First-principles data

Formula, Symmetry, System, Functional, Result, measured
Li₄NCl, R3̄m, -, DFT (r2SCAN), V/N 12.5 Å3/atom, -
La2ZnO4, Pnma, (210) surface, r2SCAN+D4, surface energy σ 0.76 J/m2, -
MoV₃O₆, R32, -, DFT (r2SCAN), bulk modulus K 218 GPa, -
HgTl₂SiTe₄, I4̄2m, -, r2SCAN+rVV10, ρ 7.58 g/cm3; E_hull (compound itself excluded from the hull) -19 meV per atom; E_coh 2.79 eV/atom, "density = 7.687 g/cm³ (tetragonal, X-ray density)"
hcp Tl, -, (213̄0) face, r2SCAN+rVV10, surface energy σ 0.53 J/m2, Tl (phase not stated): mean surface energy = 0.562 J/m² (525 to 559 K)
In₂Mg₃Sr, P6/mmm, -, r2SCAN+rVV10, average surface energy of the equilibrium crystal shape 0.758 J/m2; dominant facet family's share of the equilibrium crystal shape (ECS) area 44 %; ECS flatness 1; elongation of the equilibrium morphology 1.09; equilibrium crystal shape (ECS) sphericity Ψ 0.96; 5 nm particle formation energy -0.090 eV/atom, -
ScCo, Pm-3m, -, DFT (r2SCAN), lowest E_f (antisite pair) 3.01 eV, -
Sc₃PS₂, Immm, Ni in an interstitial position, DFT (r2SCAN), binding energy of an extra nickel atom to the host lattice -1.04 eV; relaxation volume of one Ni interstitial 10.8 Å^3; net cell magnetic moment change ΔM for one added Ni atom 0.00 μB, -